Calculated properties

1. AgZr₂Sn (I4/mmm, No. 139): LDA E_form -0.41 eV atom⁻¹
2. Zn₄SnGeO₈ (C2/m, No. 12): N12 E_form -1.50 eV atom⁻¹
3. MnAg₂ (P4/nmm, No. 129): optB88-vdW (remark: not the ground state) E_form 0.20 eV atom⁻¹
4. Y₃AlHf₂N₄ (Cm, No. 8): r²SCAN+D3(BJ) E_form -1.42 eV atom⁻¹